{"compound": "non-crystalline HfO2 carrying 6.7 fluorine atoms per nm² of surface", "system": "O atom (bonded to C, and to Hf of the surface; accepting an H bond from O) of intact adsorbed hexafluoroacetylacetone (enol), adsorption density 0.84 nm⁻²", "method": "r²SCAN+rVV10", "remark": "one small patch, and a learned potential made the glass; the surface is metastable, as it has a lower form; a bond of the surface opens", "r(O-C) [Å]": 1.36, "length of the O-Hf bond to the substrate [Å]": 2.07, "H-to-acceptor distance in the hydrogen bond received from oxygen [Å]": 1.82, "z − z(top heavy atom of the adsorbate-free surface) [Å]": -1.5}